Calculated properties

BaRh₂In₅ (space group Immm)
functional: PET-OMAD-S (machine-learned potential)
Hill-averaged shear modulus GH: 25.39 GPa
Young's modulus (Voigt–Reuss–Hill average): 66.79 GPa
Hill-averaged Poisson ratio: 0.315
longitudinal sound velocity vl (polycrystalline): 3.409 km s⁻¹
transverse wave speed cT in a polycrystalline solid: 1.772 km s⁻¹
elastic-constant Debye temperature TD: 206.0 K

Rb₃O₄F (space group I4/mmm), (100)-oriented surface, 10.1 Å thick layer
functional: HSEsol
theoretical Eg: 0.0 eV

WRu2Si (space group P4/mmm), (110) surface, 6.0 Å film
functional: PBEsol
theoretical Eg: 0.0 eV

Ba₂MgAs₂ (space group Ibam), carbon incorporated on the arsenic sublattice (C_As), substitution level 1/12
functional: r2SCAN
remark: doubtful: differences from other cells or methods may come from unequal k-meshes, smearings or other settings
largest local magnetic moment (spin contribution): 0.566 Bohr magnetons

2H-GaS, molybdenum incorporated on the sulfur sublattice (Mo_S), substitution level 1/16
functional: r²SCAN+rVV10
lattice parameter a: 3.578 Å
unit-cell parameter c: 15.13 Å
average distance from the dopant site to its 3 nearest neighbors: 2.687 Å
atomic volume change ΔΩ/Ω0: -2.634 %

Fe₆Ga₂Al (space group C2/m), neutral aluminum-on-gallium antisite (Al_Ga), pure-element reservoirs, 27-atom supercell
functional: PBEsol
formation enthalpy: -0.2 eV

CaLa₂Ir (space group R3̄m), (112̄0)-oriented surface, 4.1 Å thick layer
functional: PBEsol
surface energy per unit area: 0.9 J m-2

Sr2Mg4InGe3 (space group P-4m2), neutral Ge-on-Mg antisite (site 2 of 3), 30-atom cell
functional: HISS
electronic density of states near the Fermi level (within about 0.4 eV): 0.180 states/eV per atom

MgHgS₂ (space group Pna2₁), (010)-oriented surface, 12.2 Å thick layer
functional: HSE06
surface energy per unit area: 0.4 J m-2

Ba₃ScSn₂O₉ (space group P3̄m1), sulfur incorporated on the oxygen sublattice (S_O) (next to 2 Sn), substitution level 1/18
functional: r2SCAN
substitution energy E_sub: 3.1 eV

Ta₄Nb (space group I4/m), (001)-oriented surface, 6.6 Å thick layer
functional: HSE06
theoretical Eg: 0.0 eV

NbRh (space group P4/mmm), (101)-oriented surface, 11.4 Å thick layer
functional: r2SCAN
remark: doubtful: the cells may differ in a second way, such as a distortion that only some of them made, so their differences needn't come from the stated change
electronic density of states near the Fermi level (within about 0.2 eV): 0.659 states/eV per atom

Ba₂ZnO₃ (space group C2/c), cobalt incorporated on the zinc sublattice (Co_Zn), substitution level 1/4
functional: r2SCAN
net spin magnetisation per cell: 3 Bohr magnetons
largest local magnetic moment (spin contribution): 2.418 Bohr magnetons

ScGa2N3 (space group Cmc21), (110) surface, 9.7 Å film
functional: N12
CBM depth below vacuum: 2.3 eV

NbW₃S₆Se₂ (space group Imm2), arsenic incorporated on the selenium sublattice (As_Se), substitution level 1/4
functional: r²SCAN+D3(BJ)
lattice parameter a: 3.248 Å
b-axis lattice constant: 24.70 Å
unit-cell parameter c: 5.629 Å
average distance from the dopant site to its 3 nearest neighbors: 2.538 Å
atomic volume change ΔΩ/Ω0: -0.437 %

Ga₂AlPSb₂ (space group I4̄m2), neutral aluminum vacancy (V_Al), pure-element reservoirs, 30-atom supercell
functional: PET-OMat-S (machine-learned potential)
formation enthalpy: 1.9 eV

MgHgZn₂S₄ (space group I4̄2m), indium incorporated on the mercury sublattice (In_Hg), substitution level 1/4
functional: LDA
remark: doubtful: it includes the strain energy of another functional's geometry
substitution energy E_sub: 0.4 eV

NbWS₃Te (space group Pmm2), gallium incorporated on the tungsten sublattice (Ga_W) (10-fold site), substitution level 1/4
functional: LDA
electronic density of states near the Fermi level (within about 0.4 eV): 0.315 states/eV per atom

Ti₄IrRh (space group P4/mmm), (101)-oriented surface, 11.6 Å thick layer
functional: optB88-vdW
remark: doubtful: it includes the strain energy of another functional's geometry
surface energy per unit area: 2.6 J m-2

Pb₇S₂Se₃Te₂ (space group P1̄), oxygen incorporated on the selenium sublattice (O_Se) (site 1 of 2), substitution level 1/6
functional: r2SCAN
substitution energy E_sub: -0.3 eV

CuAl2-type Ta2Ni (space group I4/mcm)
functional: r2SCAN
electronic density of states near the Fermi level (within about 0.4 eV): 0.841 states/eV per atom

GeSi₅C₆ (space group Cm), aluminum incorporated on the silicon sublattice (Al_Si) (site 4 of 5), 6.67% Al substitution
functional: r²SCAN+D3(BJ)
electronic density of states near the Fermi level (within about 0.4 eV): 0.060 states/eV per atom

Sn₃Ge₂Si (space group I4̄m2), (100)-oriented surface, H-terminated 4.3 Å slab
functional: r2SCAN
E_vac − E_VBM: 5.1 eV

CaMg3Nb2N6 (space group P1)
functional: PBEsol
conduction-band effective mass: 0.60 m_0

Bi₂AsSe (space group R3̄m), (112̄0)-oriented surface, 10.2 Å thick layer
functional: HSE06
theoretical Eg: 0.0 eV

CaY₃Zr₂N₆ (space group C2/m), (100)-oriented surface, 21.3 Å thick layer
functional: PBEsol
surface energy per unit area: 1.3 J m-2

NaCa₃RuO₆ (space group R3̄c), iridium incorporated on the ruthenium sublattice (Ir_Ru), substitution level 1/4
functional: HSE06
remark: not the ground state; doubtful
theoretical largest spacing between adjacent energy levels near the Fermi level: 1.594 eV
theoretical occupied-unoccupied gap: 1.594 eV
net spin magnetisation per cell: 7 Bohr magnetons
largest local magnetic moment (spin contribution): 2.128 Bohr magnetons

LaNi₂Al₃ (space group P6/mmm), neutral nickel vacancy (V_Ni), 54-atom simulation cell
functional: LDA
electronic density of states near the Fermi level (within about 0.4 eV): 0.627 states/eV per atom

CdHgTe₂ (space group P3m1)
functional: r2SCAN
theoretical occupied-unoccupied gap: 0.176 eV

Hf₂NiGe₂ (space group C2/m), (010)-oriented surface, 5.9 Å thick layer
functional: PBEsol
workfunction: 4.4 eV

TaCo5 (space group Cmmm)
functional: EAM (force field)
atomic volume: 12 Å³ per atom

Pb₄GeTe₅ (space group I4), (110)-oriented surface, 14.2 Å thick layer
functional: HISS
theoretical direct band gap: 1.709 eV